Q: What does vdW-DF give for neutral oxygen in an interstitial position in trigonal ZrTi₂Sn₂S₁₀ (P3m1, No. 156) (45-atom cell, chemical potentials of the pure elements) (remark: doubtful: it includes the strain energy of another functional's geometry)?
A: The energy of formation is -0.9 eV.

Task: estimate the HSE06 result for Y2CoNiO6 (R-3).
Answer: calculated largest energy gap near the Fermi level 2.435 eV, calculated HOMO-LUMO gap 0.000 eV and largest local magnetic moment (spin contribution) 1.247 μ_B

Q: What does r2SCAN+D3(BJ) give for Zn substituting for Al in In5AlAs6 (C2) (1 in 4) (remark: doubtful: it includes the strain energy of another functional's geometry)?
A: The ΔE_sub is 1.1 eV.

Task: estimate the r2SCAN result for the (11-20) facet of rhombohedral Co₃Cu₂Al₂ (R3m, No. 160) (5.2 Å thick film).
Answer: work function 4.3 eV

Q: What does HISS give for the (11-20) facet of trigonal CsHgInCl₆ (P312, No. 149) (6.8 Å thick film)?
A: The calculated E_gap is 5.4 eV.

Task: estimate the MACE-MPA-0 (machine-learned potential) result for a neutral As-on-P antisite in Ca2MgPAs (Cmc21) (30-atom cell, from the pure elements).
Answer: energy of formation 0.0 eV

Q: What does PET-OMat-S (machine-learned potential) give for the (010) facet of orthorhombic Ti₆Ir₅ (Cmmm, No. 65) (19.0 Å thick film)?
A: The surface energy is 1.8 J m⁻².

Q: What does PBEsol give for monoclinic Sr₃Ir₂Ga₄ (C2/m, No. 12)?
A: The electronic DOS in a window of about ±0.2 eV centered on the Fermi energy is 0.609 states/eV per atom, the VRH shear modulus G is 23.33 GPa, the VRH-averaged elastic modulus E is 61.08 GPa, the Hill-averaged Poisson ratio is 0.309, the vL (polycrystal) is 3.359 km s⁻¹ and the polycrystalline transverse sound velocity is 1.765 km s⁻¹.

Q: What does PBEsol give for Sr2MgRh4As3 (C222)?
A: The electronic DOS in a window of about ±0.4 eV centered on the Fermi energy is 0.544 states/eV per atom.

Q: What does r2SCAN+D3(BJ) give for substitutional iodine on the tellurium site (site 1 of 4) in triclinic AuGaTe₂ (P1, No. 1) (1 out of 12)?
A: The average nearest-neighbor distance at the 4-coordinate dopant site is 3.126 Å and the change in average atomic volume is -1.402 %.

Task: estimate the PBEsol result for substitutional zinc on the silicon site in monoclinic indium disilicate (In₂Si₂O₇) (C2/m, No. 12) (1 out of 8).
Answer: total spin moment per cell 2 μ_B and largest local magnetic moment (spin contribution) 0.384 μ_B

Task: estimate the HSE06 result for P substituting for N in TiMoCN (P63mc) (1 in 8) (remark: doubtful: it includes the strain energy of another functional's geometry).
Answer: ΔE_sub 2.2 eV

Task: estimate the r2SCAN result for neutral copper in an interstitial position in trigonal BaInVF₆ (P3m1, No. 156) (supercell size: 27 atoms).
Answer: total spin moment per cell 7 μ_B and largest local magnetic moment (spin contribution) 1.895 μ_B

Q: What does LDA give for the neutral gallium vacancy (site 4 of 6) in trigonal Ga₃NPAs (P3m1, No. 156) (36-atom cell, chemical potentials of the pure elements) (remark: doubtful: it includes the strain energy of another functional's geometry)?
A: The energy of formation is 2.9 eV.

Task: estimate the HSE06 result for Al substituting for Hg (next to 2 Se and 2 Te) in Cd3Hg2Se4Te (P1) (1 in 6).
Answer: ΔE_sub -0.4 eV

Q: What does HSE06 give for rhombohedral zirconium(IV) nitride (Zr₃N₄) (R-3m, No. 166)?
A: The length of lattice vector a is 3.419 Å, the c lattice constant is 25.24 Å, the crystal density is 6.428 g/cm3, the average nearest-neighbor distance is 2.141 Å and the shortest interatomic distance is 2.041 Å.
In the lab, Zr3N4 (cubic (c-Zr3N4), I-43d) shows a density of 7.15 g/cm³.